- Ru3Ge4 [C2/m]: DFT-r2SCAN heat of formation -0.06 eV atom⁻¹
- PbCu2O2 [I41/amd]: DFT-r2SCAN heat of formation -0.73 eV atom⁻¹
- Ba2Au6AlTl5 [Pm]: DFT-PBEsol heat of formation -0.36 eV atom⁻¹
- Bi3Se3O [P63/m]: WC (remark: doubtful: it includes the strain energy of another functional's geometry) heat of formation -0.48 eV atom⁻¹
- Pb2TeSe6 [C2/m]: rev-vdW-DF2 heat of formation -0.14 eV atom⁻¹
- MgPtSi [Pnma]: MACE-MPA-0 (machine-learned potential) heat of formation -0.74 eV atom⁻¹
- IrCuHgGa [I-4m2]: DFT-r2SCAN heat of formation 0.13 eV atom⁻¹
- MgBeMn2Te4 [R3m]: DFT-PBEsol (remark: not the ground state) heat of formation -0.17 eV atom⁻¹
- Be2SnPbP4 [I-4]: PET-OMAD-S (machine-learned potential) heat of formation -0.11 eV atom⁻¹
- V5CrFe4 [P4/mmm]: TM (remark: doubtful: it includes the strain energy of another functional's geometry) heat of formation -0.13 eV atom⁻¹
- MgPbSn2Te4 [Imma], Imma order with 62% unlike pairs: DFT-PBEsol heat of formation -0.42 eV atom⁻¹
- BaNiSn2 [Cmcm]: DFT-r2SCAN heat of formation -0.52 eV atom⁻¹